DFT results

Q: What does PBEsol+DMFT give for CrPt5 (Amm2, orthorhombic)?
A: The largest long-lived d-shell local moment in the paramagnetic state is 3.115 Bohr magnetons and the instantaneous d-shell moment (maximum over sites) is 3.480 Bohr magnetons.

Task: estimate the PBEsol+DMFT result for a neutral missing aluminum atom (14-fold site) in CaMn4Al8 (Immm, orthorhombic) (26-atom supercell).
Answer: largest long-lived d-shell local moment in the paramagnetic state 1.754 Bohr magnetons and instantaneous d-shell moment (maximum over sites) 2.526 Bohr magnetons

Task: estimate the PBEsol+DMFT result for CaCo4Sn6 (001) (I-42m, tetragonal) (9.3 Å slab).
Answer: largest long-lived d-shell local moment in the paramagnetic state 0.366 Bohr magnetons, instantaneous d-shell moment (maximum over sites) 1.432 Bohr magnetons and quasi-particle mass in units of the bare band mass 1.471

Task: estimate the PBEsol+DMFT result for Fe2Pt2Ni3 (100) (C2/m, monoclinic) (4.1 Å slab).
Answer: largest long-lived d-shell local moment in the paramagnetic state 2.819 Bohr magnetons and instantaneous d-shell moment (maximum over sites) 2.958 Bohr magnetons

Task: estimate the PBEsol+DMFT result for CdNiF4 (Cmmm, orthorhombic).
Answer: largest long-lived d-shell local moment in the paramagnetic state 1.938 Bohr magnetons and instantaneous d-shell moment (maximum over sites) 1.954 Bohr magnetons

Task: estimate the PBEsol+DMFT result for Sn substituting for Fe in LiFeW2O8 (C2/c) (1 in 4) (remark: not the ground state).
Answer: largest long-lived d-shell local moment in the paramagnetic state 4.717 Bohr magnetons and instantaneous d-shell moment (maximum over sites) 4.746 Bohr magnetons

Q: What does PBEsol+DMFT give for a neutral Al vacancy (next to 6 Ni) in HfNiAuAl (P-3m1) (32-atom cell)?
A: The largest long-lived d-shell local moment in the paramagnetic state is 0.052 Bohr magnetons and the instantaneous d-shell moment (maximum over sites) is 1.021 Bohr magnetons.

Task: estimate the PBEsol+DMFT result for Rb2FeF5 (P4/mmm) (remark: not the ground state).
Answer: largest long-lived d-shell local moment in the paramagnetic state 4.794 Bohr magnetons and instantaneous d-shell moment (maximum over sites) 4.813 Bohr magnetons

Task: estimate the PBEsol+DMFT result for Be2FeRuSi2 (Amm2, orthorhombic).
Answer: largest long-lived d-shell local moment in the paramagnetic state 0.056 Bohr magnetons, instantaneous d-shell moment (maximum over sites) 1.560 Bohr magnetons and quasi-particle mass in units of the bare band mass 1.189

Task: estimate the PBEsol+DMFT result for YVGe (100) (P4/nmm, tetragonal) (5.8 Å slab).
Answer: largest long-lived d-shell local moment in the paramagnetic state 1.181 Bohr magnetons, instantaneous d-shell moment (maximum over sites) 2.311 Bohr magnetons and quasi-particle mass in units of the bare band mass 1.631

Q: What does PBEsol+DMFT give for Cr3CN (110) (Cmcm, orthorhombic) (5.3 Å slab)?
A: The largest long-lived d-shell local moment in the paramagnetic state is 1.023 Bohr magnetons, the instantaneous d-shell moment (maximum over sites) is 2.225 Bohr magnetons and the quasi-particle mass in units of the bare band mass is 1.759.

Q: What does PBEsol+DMFT give for Hf6CoPt (Pm-3, cubic)?
A: The largest long-lived d-shell local moment in the paramagnetic state is 0.267 Bohr magnetons, the instantaneous d-shell moment (maximum over sites) is 1.540 Bohr magnetons and the quasi-particle mass in units of the bare band mass is 1.083.

Task: estimate the PBEsol+DMFT result for Co6Al5Ge (Cmmm, orthorhombic).
Answer: largest long-lived d-shell local moment in the paramagnetic state 0.242 Bohr magnetons and instantaneous d-shell moment (maximum over sites) 1.335 Bohr magnetons

Q: What does PBEsol+DMFT give for tetragonal dichromium boride?
A: The largest long-lived d-shell local moment in the paramagnetic state is 0.239 Bohr magnetons and the instantaneous d-shell moment (maximum over sites) is 1.935 Bohr magnetons.

Q: What does PBEsol+DMFT give for RbCrSe2 (R3m, rhombohedral)?
A: The largest long-lived d-shell local moment in the paramagnetic state is 3.272 Bohr magnetons and the instantaneous d-shell moment (maximum over sites) is 3.462 Bohr magnetons.

Q: What does PBEsol+DMFT give for HfCoSi (P4/nmm, tetragonal)?
A: The largest long-lived d-shell local moment in the paramagnetic state is 0.151 Bohr magnetons, the instantaneous d-shell moment (maximum over sites) is 1.381 Bohr magnetons and the quasi-particle mass in units of the bare band mass is 1.173.

Q: What does PBEsol+DMFT give for Ga substituting for Mn in CdMnBr4 (R-3m) (1 in 4)?
A: The largest long-lived d-shell local moment in the paramagnetic state is 4.870 Bohr magnetons and the instantaneous d-shell moment (maximum over sites) is 4.883 Bohr magnetons.

Task: estimate the PBEsol+DMFT result for RuNbO4 (100) (P-421m, tetragonal) (4.8 Å slab).
Answer: largest long-lived d-shell local moment in the paramagnetic state 0.420 Bohr magnetons, instantaneous d-shell moment (maximum over sites) 1.408 Bohr magnetons and quasi-particle mass in units of the bare band mass 1.944

Task: estimate the PBEsol+DMFT result for a copper atom occupying a nickel lattice site in layered perovskite Rb2NiF4 (1 of 4 replaced).
Answer: largest long-lived d-shell local moment in the paramagnetic state 1.931 Bohr magnetons and instantaneous d-shell moment (maximum over sites) 1.948 Bohr magnetons

Q: What does PBEsol+DMFT give for VCrFe (100) (P4/nmm, tetragonal) (5.7 Å slab)?
A: The largest long-lived d-shell local moment in the paramagnetic state is 2.773 Bohr magnetons and the instantaneous d-shell moment (maximum over sites) is 3.297 Bohr magnetons.

Task: estimate the PBEsol+DMFT result for NbNiAs (001) (Pnma, orthorhombic) (7.2 Å slab).
Answer: largest long-lived d-shell local moment in the paramagnetic state 0.181 Bohr magnetons, instantaneous d-shell moment (maximum over sites) 1.741 Bohr magnetons and quasi-particle mass in units of the bare band mass 1.243

Q: What does PBEsol+DMFT give for an iron atom occupying a manganese lattice site in MnIn2S2Se2 (Cm, monoclinic) (1 of 4 replaced)?
A: The largest long-lived d-shell local moment in the paramagnetic state is 4.360 Bohr magnetons and the instantaneous d-shell moment (maximum over sites) is 4.419 Bohr magnetons.

Q: What does PBEsol+DMFT give for Cl substituting for O (site 1 of 2) in Mg2ScNbO6 (R3) (1 in 24)?
A: The largest long-lived d-shell local moment in the paramagnetic state is 0.869 Bohr magnetons and the instantaneous d-shell moment (maximum over sites) is 1.513 Bohr magnetons.

Q: What does PBEsol+DMFT give for YFe2Ge2 (100) (I4/mmm, tetragonal) (7.9 Å slab)?
A: The largest long-lived d-shell local moment in the paramagnetic state is 1.655 Bohr magnetons and the instantaneous d-shell moment (maximum over sites) is 2.200 Bohr magnetons.

Task: estimate the PBEsol+DMFT result for FeB-type manganese monoboride.
Answer: largest long-lived d-shell local moment in the paramagnetic state 1.134 Bohr magnetons, instantaneous d-shell moment (maximum over sites) 2.170 Bohr magnetons and quasi-particle mass in units of the bare band mass 2.833

Task: estimate the PBEsol+DMFT result for Heusler FeCo2Ge (Fm-3m, cubic).
Answer: largest long-lived d-shell local moment in the paramagnetic state 2.573 Bohr magnetons and instantaneous d-shell moment (maximum over sites) 2.760 Bohr magnetons

Q: What does PBEsol+DMFT give for an oxygen atom occupying a fluorine lattice site (next to 2 Ni and 1 Zn) in SrNi2ZnF8 (Cmmm, orthorhombic) (1 of 32 replaced)?
A: The largest long-lived d-shell local moment in the paramagnetic state is 1.940 Bohr magnetons and the instantaneous d-shell moment (maximum over sites) is 1.955 Bohr magnetons.

Q: What does PBEsol+DMFT give for a niobium atom occupying a titanium lattice site (3-fold site) in titanium(II) oxide (P-62m, hexagonal) (1 of 18 replaced)?
A: The largest long-lived d-shell local moment in the paramagnetic state is 0.105 Bohr magnetons and the instantaneous d-shell moment (maximum over sites) is 1.654 Bohr magnetons.

Q: What does PBEsol+DMFT give for SrNi2P2 (100) (I4/mmm, tetragonal) (11.7 Å slab)?
A: The largest long-lived d-shell local moment in the paramagnetic state is 0.070 Bohr magnetons, the instantaneous d-shell moment (maximum over sites) is 1.005 Bohr magnetons and the quasi-particle mass in units of the bare band mass is 1.205.

Q: What does PBEsol+DMFT give for γ''-iron mononitride?
A: The largest long-lived d-shell local moment in the paramagnetic state is 0.293 Bohr magnetons, the instantaneous d-shell moment (maximum over sites) is 1.824 Bohr magnetons and the quasi-particle mass in units of the bare band mass is 1.420.

Q: What does PBEsol+DMFT give for an indium atom occupying a manganese lattice site in BaSrMnO4 (I4mm, tetragonal) (1 of 4 replaced)?
A: The largest long-lived d-shell local moment in the paramagnetic state is 2.907 Bohr magnetons and the instantaneous d-shell moment (maximum over sites) is 3.136 Bohr magnetons.

Task: estimate the PBEsol+DMFT result for a neutral chromium-on-iridium antisite (site 1 of 2) in TiCrIr6 (P-6m2, hexagonal) (24-atom supercell).
Answer: largest long-lived d-shell local moment in the paramagnetic state 2.044 Bohr magnetons and instantaneous d-shell moment (maximum over sites) 2.707 Bohr magnetons